Calculated properties

r2SCAN with HSE06 band edges run on ordered ZnSe0.25S0.75 (No. 215), point defect Co_Zn, alloy with ordered site occupancies (remark: such peaks were too low in GaN; this method missed its lab check on levels) finished: PL peak position for radiative hole capture by the -1 charge state = 2.27 eV